{"compound": "Ba2BiTeO6", "space_group": "Fm-3m", "method": "r²SCAN", "shear modulus G [GPa]": 57.8, "elastic modulus (E) [GPa]": 150, "Poisson's ratio": 0.30, "ρ_calc [g/cm³]": 7.19, "inverse volume compressibility [GPa]": 125, "universal anisotropy index (5G_V/G_R + K_V/K_R − 6)": 0.60}